Calculated properties

| compound | space group | case | method | result |
|---|---|---|---|---|
| CaLa2Zn | P4/mmm | neutral La interstitial, 32-atom cell | r2SCAN | near-Fermi-level density of states (DOS, window half-width ≈ 0.4 eV) 1.097 states/eV per atom |
| PbCd3SSe3 | Pmm2 | - | PBEsol | V/N 29.6 A^3/atom |